Computed values

Crystal, Symmetry, System, Method, Remark, Result
CSi, F-43m, "extrinsic stacking fault (ESF) on (111), spacing between periodic images d = 48 Å", DFT (r2SCAN), not checked against measurements; a shift away from the gap comes only from the repetition; not converged with the faults' spacing, computed band-gap shrinkage 0.013 eV; VBM shift relative to the perfect crystal 0.053 eV; conduction band offset relative to the perfect crystal (positive upward) 0.040 eV
amorphous phase of InGaZnO4 (270 K/ps quench), -, "Zn atom (bonded to 4 O; 2.61 Å from the defect) at interstitial H (charge +1; as a hydroxyl; nearest metals Zn at 2.6 Å, Zn at 2.6 Å, Zn at 2.7 Å, In at 2.9 Å and Ga at 3.1 Å)", LAK on r²SCAN geometries, such values missed their lab check; a learned potential made the glass, QCC C_Q for Zn-67 35.9 MHz
amorphous HfO2 with 6.7 OH per nm², -, "reaction [C4H9S]* + Hf(OtBu)4 → OtBu* + [C4H9S]Hf(OtBu)3 (Hf(OtBu)4 = tetrakis(tert-butoxo)hafnium) at a full inhibitor layer of butanethiol (bound by BuSH + OH* → C4H9S* + H2O; 3.3 per nm²), 1.19 nm² cell", r²SCAN+rVV10, not checked against measurements; one patch of a glass that a learned potential made; the separated products may be too high, reaction energy between isolated reactants and isolated products 0.29 eV
cleavage of the Hf–O bond by HF in water for the Hf(OH)3-OHf(OH)3 cluster model of HfO2, -, "3 extra explicit H2O, [etchant] = 1 M, incoming ligand coordinates to the metal first", r²SCAN-D4/SMD//B3LYP-D4, "this method missed its lab check; the change with temperature is unreliable; the metal has fewer neighbors than in many solids, so may react far more easily than its film; the metal may hold too few waters; ωB97M-V's barriers on metals are below measured ones; forms with a further bridge, which can be much lower, were left out", log10 of the Eyring rate constant per bond (s⁻¹) at 80 °C and 1 M etchant 5.2
Al3Sc, Pm-3m, "vacancy-mediated titanium diffusion, Al-site substitutional–vacancy pair, vacancy also on the Al site", DFT (r2SCAN), -, "Bader charge on Ti in the most stable configuration 0.70 e; magnetic moment of the titanium atom in the minimum-energy configuration 1.26 μ_B; defect-induced volume change upon relaxation, lowest-energy state 5.1 Å^3; minimum Ti-Al distance in the ground state 2.84 angstrom; minimum Ti-Sc distance in the ground state 2.90 angstrom"
"Si(100)-(2×1), with one Cl on each dimer atom", -, "reaction Ru(dmbd)(CO)3 → Ru(dmbd)(CO)2* + CO (Ru(dmbd)(CO)3 = tricarbonyl(2,3-dimethylbutadiene)ruthenium), 1.18 nm² cell", r²SCAN+rVV10, the saddle may be that of another motion, d_TS(Ru–Cl) of the bond formed in the reaction 2.98 angstrom; Ru–C separation at the saddle point for the bond that breaks 3.24 angstrom; lower bound on the imaginary frequency of the transition state 29 cm-1; ΔE_ZPE of the transition state with respect to the isolated reactants -0.06 eV
"HF adsorbed on Cu(100), with half a layer of Cl in fourfold hollows (c(2×2))", -, "coverage 0.99 per nm², intact", vdW-DF2, not checked against measurements; may include a relaxation of the slab itself, "adsorption energy, negative when adsorption is favourable -0.18 eV"
"strained Ge(001)-2x1:H (+1.5% in-plane, negative for compression)", -, "reaction H* + H* → H2(g) (recombinative desorption; both atoms leave one Ge atom) with both atoms from the first of two neighbouring top atoms that aren't dimerised (GeH-H and GeH-H), 2.64 nm² slab cell", r²SCAN+rVV10, -, "d(H–H) at the TS (bond formed) 1.22 angstrom; TS bond length of the shorter of the two Ge–H bonds that are cleaved 1.60 angstrom; R(Ge-H) in the transition-state geometry, longer of the two bonds broken 1.71 angstrom; lower bound on the TS imaginary frequency 1148 cm-1"
the aqueous cleavage of the Si-O bond of SiF3-OAs(OH)2 (a cluster model of arsenic-doped oxide) by water (helped by H3PO4), -, "3 further explicit waters, etchant at 1 mol/L, associative path", ωB97M-V/C-PCM//B3LYP-D4, this method missed its lab check, ΔG‡ at 25 °C (maximum rise in G from the reactants or any prior minimum) 49.3 kJ/mol; log10 of the Eyring rate constant per bond (s⁻¹) at 25 °C and 1 M etchant 4.2
a regular Hf-O bond near the interface of amorphous HfO2 on amorphous SiO2, -, "2.1 Å into the amorphous HfO2 from interface 1, total charge 0, reaction: Hf-O + HF → Hf-F + H-O", HISS + transition-state theory with a kT/h prefactor, one path at one site in one model; not checked against measurements, log10 of the ZPE-corrected forward rate constant in s⁻¹ at 125 °C -1.9; log10 of the ZPE-corrected forward rate constant in s⁻¹ at 400 °C 4.4
"methylated amorphous SiO2 (a model of SiOCH), with 2.8 Si-CH3 and 1.4 OH per nm²", -, "reaction O-H* + MoOCl4 → O-MoOCl3* + HCl, 1.45 nm² cell", ωB97M-V//r²SCAN+rVV10, r2SCAN+rVV10 missed its lab check on barriers; one patch of a glass that a learned potential made; the slab may have a lower form, activation energy from the adsorbed state 0.83 eV; TS energy relative to separated reactants -0.03 eV
GeTeZr, P4/nmm, geometry optimized at the r²SCAN level, r²SCAN + Boltzmann transport with a constant relaxation time, this method missed its lab check on Hall coefficients for a constant mean free path; so anisotropic that a polycrystal's value can lie far from the mean, "initial slope dρ_H/dB of the ordinary Hall resistivity for B ∥ a at 295 K (negative if electron-like) -7.76 ×10⁻¹⁰ m³/C; low-field ordinary R_H (295 K, H ∥ c) 2.15 ×10⁻¹⁰ m³/C; direction-averaged initial slope dρ_H/dB of the ordinary Hall resistivity at 295 K (negative if electron-like) -4.46 ×10⁻¹⁰ m³/C"